DFT results

- Rh atom inserted into amorphous Ru$_{80}$P$_{20}$, relaxed from the largest voids, site-averaged: r2SCAN (remark: not checked against measurements; a learned potential made the glass; some hops don't start from their lowest state; other atoms move most in some hops; some hops end in hardly any well) solution energy at the saddle point of the lowest-barrier hop, relative to bulk Rh 1.57 eV